## an O vacancy with added 2 H near the interface of amorphous Al2O3 on β-Ga2O3(-201), 3.3 Å into the β-Ga2O3 from interface 1
HISS results
remark: one site in one model; a metastable level in HSE06; the passivant doesn't stay bonded at the defect; the same calculation in HSE06 missed its lab check
(+4/+3) CTL referenced to the VBM of β-Ga<sub>2</sub>O<sub>3</sub>: 4.71 eV